Simulation summary

| crystal | symmetry | system | functional | remark | result |
|---|---|---|---|---|---|
| rhombohedral Ba$_2$AgO$_2$Br | R$\bar{3}$m | - | r²SCAN | without LO-TO splitting | highest zone-center phonon 537 cm-1 |
| hexagonal Ti$_4$ZnC$_2$P | P$\bar{6}$m2 | - | r²SCAN+SOC | - | formation energy -0.9 eV/atom |
| rhombohedral Li$_4$NCl | R$\bar{3}$m | (0001) plane strained biaxially by +1% | GGA-PBEsol | - | lowest optical phonon at the zone centre (negative if imaginary) 135.3 cm⁻¹; mean lattice thermal conductivity at 300 K 2.835 W/(m K); lattice thermal conductivity across the c axis at 300 K 3.043 W/(m K); lattice thermal conductivity along the c axis at 300 K 2.418 W/(m K); mean lattice thermal conductivity at 300 K with a single isotope of each element 2.864 W/(m K) |
| cubic SrCaAgBi | F$\bar{4}$3m | - | GGA-PBEsol | without LO-TO splitting | highest zone-center phonon 145 cm-1 |